According to DFT-HSE06, MgGeSbAs (space group P-4) (2 + 2 superlattice) has a calculated band gap of 1.2 eV.
According to DFT-r2SCAN, Li3AgH4Se2S2 (space group P2) (2 + 2 superlattice) has a calculated band gap of 2.9 eV.
At the DD-r2SCANH level, bismuth selenoiodide (space group P63mc) shows a calculated band gap of 2.2 eV. Experimentally, BiSeI (Pnma) has an optical gap of 1.28 eV (optical absorption).
At the rSCAN level, Hf2CuPd (space group P4mm) (1 + 1 superlattice) shows a calculated band gap of 0.0 eV.
According to HSE03, Co2GaGe (space group Fm-3m) has a calculated band gap of 0.0 eV.
According to HISS, a 2D sheet of germanium phosphide (two layers, parallel, P over Ge) has a calculated band gap of 1.6 eV.
According to HSE12s, GeSeS (space group Pc) (1 + 1 superlattice) has a calculated band gap of 2.8 eV.
According to DFT-PBEsol, CdPbAsP (space group P-4) (2 + 2 superlattice) has a calculated band gap of 0.0 eV.